Simulation summary

With HSE06 hybrid DFT, we obtain for Y3CuZn2 in #164 (constrained to the Y3AuZn2 lattice) a density of states within about 0.2 eV of the Fermi energy of 0.668 states/eV per atom. With GGA-PBEsol, we obtain for ZrRuSn in #189 (constrained to the ZrRuAl lattice) a density of states within about 0.2 eV of the Fermi energy of 0.652 states/eV per atom, a spin polarisation of the electronic states near the Fermi level of 6.16 % and a maximum local spin moment of 0.185 μB.